Simulation summary

1. Al2NP (P3m1), C substituting for N, 1 in 9: PBEsol (remark: doubtful) substitution energy E_sub 2.1 eV
2. delta-WN(11-20), 8.5 Å thick: PBE WF 4.5 eV; vs lab value: WN (phase not stated): work function = 5 eV
3. Mg2CdHgTe4 (Cm, monoclinic): PBE bulk modulus B 34 GPa
4. Ta2O5(010) (Cmmm, orthorhombic), 19.5 Å thick: WC (remark: doubtful: it includes the strain energy of another functional's geometry) surface formation energy 0.7 J/m2
5. YAlSi(110) (Cmcm, orthorhombic), 11.1 Å thick: PBEsol surface formation energy 1.6 J/m2
6. Ca2SeTe (R3m, rhombohedral): HSEsol calculated width of the largest electronic gap close to E_F 3.233 eV, calculated HOMO-LUMO gap 3.233 eV
7. NiAg3(111) (Pm-3m, cubic), 4.6 Å thick: PBEsol WF 4.8 eV
8. wurtzite ZnS (P63mc), (10-10) surface, 9.8 Å film: HSE06@PBE calculated band gap 3.5 eV; vs lab value: bulk ZnS (2H, P63mc): band gap = 3.91 eV (2 K, gap at Gamma)